Computed values

Q: What does PBEsol ΔSCF on r²SCAN+rVV10 geometries give for a surface Zn atom (bonded to 2 F and O, and to C of the adsorbate; 1.2 Å below the adsorbate-free surface's top heavy atom) beside reacted AlMe2Cl (split into C2H6Al (on F, O and Zn) and Cl (on Zn)) on fluorinated ZnO(10-10) (wurtzite) with F at 11.9 per nm² (coverage = 0.75/nm2) (remark: its lab check passed, but had no case like this; the surface is metastable, as it has a lower form; its calibration, in a metal, may not carry over; other products may be lower)?
A: The Zn 2p3/2 binding energy (referenced to the vacuum level of the adsorbate-free surface, calibrated to one measured line) is 1028.03 eV.